First-principles data

compound  symmetry  theory  result
RbCuMgS2  Cmme, orthorhombic  r2SCAN+rVV10  nearest-neighbour Cu–S distance 2.14 Å; nearest-neighbour Mg–S distance 2.46 Å; nearest-neighbour Rb–S distance 3.39 Å
Y2CoRhAl  Imm2, orthorhombic  DFT-r2SCAN  nearest-neighbour Co–Al distance 2.44 Å; nearest-neighbour Rh–Al distance 2.54 Å; nearest-neighbour Y–Co distance 2.93 Å